Task: estimate the r2SCAN meta-GGA result for cubic double perovskite strontium aluminum tantalate(100) surface (against: InP).
Answer: ionization energy calculated with the slab's functional 5.24 eV and electron affinity (EA) from the exchange-correlation functional used for the slab 1.05 eV

Q: What does r2SCAN meta-GGA give for Cu2Al3Ge (R3m)?
A: The net magnetic moment μ is 0.00 μB per atom.

Q: What does r2SCAN meta-GGA give for Ag₂BaCl₄ (No. 97)?
A: The energy gain upon hole self-trapping is 0.69 eV, the depth of the hole polaron level is 1.63 eV and the hole polaron hopping barrier is 0.13 eV.

Task: estimate the r²SCAN+rVV10 result for LiTe₂U (No. 164).
Answer: density ρ 7.20 g cm⁻³, energy relative to the most stable decomposition products 22 meV atom⁻¹, cohesive energy 4.27 eV atom⁻¹ and N(EF) 0.14 per eV per atom

Task: estimate the r2SCAN meta-GGA result for B₂ErFe₂ (No. 139) (remark: 4f moments left out).
Answer: net magnetic moment μ 0.65 μB per atom

Task: estimate the r²SCAN+U, scaled to measurement result for BaBr₄Zn (No. 88).
Answer: r²SCAN+U emission energy Eem of Mn²⁺ 2.36 eV

Task: estimate the r2SCAN meta-GGA result for AuBaSn(121) surface (No. 44).
Answer: surface formation energy 0.56 J m-2

Q: What does LDA give for H in W with 20 ppm Hf at 270 °C?
A: The E_bind (trap) is 0.199 eV, the log10 of the apparent diffusivity in m²/s is -8.471, the log10 of the apparent solubility (Sieverts' constant) in mol/m³/Pa^0.5 is -6.68 and the log₁₀ of the gas permeability in mol/(m·s·Pa^(1/2)) is -15.15.